Computed values

Within DFT-PBE, B20 PtAl is found to have a volume of 14.8 Å³/atom.
Within HSE06@PBE, Ge₂SbBiS₅ (P3m1) is found to have a calculated band gap of 0.87 eV.